1. Mg4HfSiO8 (F-43m, No. 216): r2SCAN hole eff. mass (directional harmonic avg.) 2.747 m_e